DFT results

[rVV10] TiVPb2S8 (titanium vanadium lead sulfide) [P-3m1, trigonal]: lowest Γ-point phonon frequency excluding acoustic modes (imaginary reported as negative) = -151.3 cm⁻¹
[PET-MAD-S 1.6 (machine-learned potential)] AlTa2W8 [C2/m]: lowest Γ-point phonon frequency excluding acoustic modes (imaginary reported as negative) = 89.87 cm⁻¹
[MACE-MPA-0 (machine-learned potential)] TaCrNb2C4 [C2/m]: lowest Γ-point phonon frequency excluding acoustic modes (imaginary reported as negative) = -88.74 cm⁻¹
[PET-OMat-S (machine-learned potential)] Ru4Co2NiAl7 intermetallic [C2/m, monoclinic]: lowest Γ-point phonon frequency excluding acoustic modes (imaginary reported as negative) = 131.5 cm⁻¹
[SevenNet-0 (machine-learned potential)] BaPdAuGa intermetallic [R3m, rhombohedral]: lowest Γ-point phonon frequency excluding acoustic modes (imaginary reported as negative) = 58.30 cm⁻¹
[MEAM (force field)] Ni2Fe3Co2 intermetallic [Imm2, orthorhombic]: lowest Γ-point phonon frequency excluding acoustic modes (imaginary reported as negative) = 31.38 cm⁻¹
[r2SCAN+D3(BJ)] C10Br22 [P-1, triclinic] (remark: doubtful: the cells may differ in a second way, such as a distortion that only some of them made, so their differences needn't come from the stated change): lowest Γ-point phonon frequency excluding acoustic modes (imaginary reported as negative) = 13.48 cm⁻¹
[MACE-MPA-0 (machine-learned potential)] Pd5PtC2 (palladium platinum carbide) [C2, monoclinic]: lowest Γ-point phonon frequency excluding acoustic modes (imaginary reported as negative) = 54.71 cm⁻¹
[DFT (PBEsol)] Zr4Ag3Pt5Sn4 intermetallic [P-43m, cubic]: lowest Γ-point phonon frequency excluding acoustic modes (imaginary reported as negative) = -55.09 cm⁻¹
[hybrid DFT (HSE06)] CaLaGaSi (calcium lanthanum gallium silicide) [Amm2, orthorhombic]: lowest Γ-point phonon frequency excluding acoustic modes (imaginary reported as negative) = 112.6 cm⁻¹
[DFT (PBEsol)] NbIr4Al intermetallic [F-43m, cubic]: lowest Γ-point phonon frequency excluding acoustic modes (imaginary reported as negative) = -123.0 cm⁻¹
[SevenNet-0 (machine-learned potential)] UZn2Ge2 (uranium zinc germanide) [I4/mmm, tetragonal]: lowest Γ-point phonon frequency excluding acoustic modes (imaginary reported as negative) = 36.88 cm⁻¹